Sc₂O₃ (amorphous), reaction Sc-O + H2O → Sc-OH + H-O of one molecule with one Sc-O bond, at one 2.04 Å bond picked as typical, with the attacked Sc bonded to 5 O, and the leaving O to 4 Sc at angles of 88°, 89° and 134° to the bond / r2SCAN+rVV10 (remark: a learned potential made the glass; other bonds change too; the molecule falls apart with no barrier; the attacked bond doesn't fully break) / zero-point energy correction to the reaction energy (relative to the free gas and the empty glass): 0.11 eV
amorphous Si3N4 with 4.3 F and 4.3 NH per nm², etch step (*N)2SiF2 + HCl(g) → (*N)SiClF2 + *NH (HCl breaking the Si-N back bond; once the site has reacted with 1 HF), at the Si that starts bonded to F at 1.58, F at 1.58, N at 1.72 and N at 1.74 Å, whose 1.72 Å bond breaks, 1.16 nm² cell / r2SCAN+rVV10 (remark: its edge-sharing tetrahedra may be unusually reactive; one patch of a glass that a learned potential made; one site of one small amorphous model; the surface is metastable, as it has a lower form) / ΔZPE_rxn (separated reactants → product): 0.15 eV
Si(100)-(2×1), with one H on each dimer atom, etch step (*O)2(*SiH)SiH + H(g) → (*O)2SiH2 + *SiH• (H• breaking the Si-Si dimer bond; O inserted in two of its back bonds), 1.18 nm² cell / r2SCAN+rVV10 / ΔE_ZPE for the reaction, from isolated reactants to product: 0.19 eV
clean AlAs(110), reaction Mg (adatom) + Al (top layer) → Mg (top layer) + Al (adatom) (an adatom's exchange into the top layer), 1.36 nm² cell / r2SCAN+rVV10 / zero-point vibrational energy (ZPVE) correction to the reaction energy: 0.00 eV
Ge(001)-(2×1) with all other surface sites capped by Cl, reaction Si3H8(g) → Si2H5* + SiH3* (dissociative adsorption) at the two atoms of one dimer (bare Ge and bare Ge), 2.56 nm² cell / r2SCAN+rVV10 (remark: one fragment hasn't reached its own site; other bonds change too) / change in zero-point energy from the separated reactants to the product: 0.06 eV
otherwise clean Si(001)-(2×1) surface, reaction H* + H* → H2(g) (recombinative desorption) at facing atoms of two dimer rows (Si-H and Ge-H), 2.36 nm² cell / r2SCAN+rVV10 (remark: a bare dimer is flat rather than buckled in some state; a state with two lone dangling bonds may have a lower, spin-polarized form) / zero-point vibrational contribution to the energy of reaction to the separated products: -0.15 eV
alpha-Al₂O₃ (0001) after chlorination, with 5.1 singly coordinated Cl and 5.1 bridging OH per nm², etch step *AlCl + HCl(g) → *AlCl-Cl + H (on 1 Cl) (HCl splitting its H-Cl bond), 1.37 nm² cell / r2SCAN+rVV10 (remark: other bonds change too; the product isn't quite the equation's) / ΔZPE_rxn (separated reactants → product): 0.05 eV
otherwise clean Si(001)-2×1 with one Sb atom as the first atom's dimer partner, reaction Cl* + H* → HCl(g) (recombinative desorption) at neighbouring atoms of two dimers in one row (Si-Cl and Si-H), 2.36 nm² cell / r2SCAN+rVV10 / zero-point vibrational contribution to the energy of reaction to the separated products: -0.08 eV